Simulation summary

Task: estimate the r2SCAN result for Sc6Hf6Ti4C11 in R-3m.
Answer: formation enthalpy -0.82 eV atom⁻¹

Q: What does r²SCAN+rVV10 give for Na3SbBr6 in P2_1/c, no. 14?
A: The theoretical density is 3.89 g/cm^3, the decomposition energy ΔEd (compound minus competing phases) is 25 meV per atom and the cohesive energy is 2.82 eV atom⁻¹.

Q: What does r2SCAN give for Sc2Mg2Zr4Nb2Al9 in P-6m2, no. 187?
A: The average energy of a set of vacancies is 1.69 eV.

Q: What does r²SCAN+rVV10 give for the (100) surface of Cs2AuN3 in P4/mbm?
A: The surface energy is 0.27 J/m^2.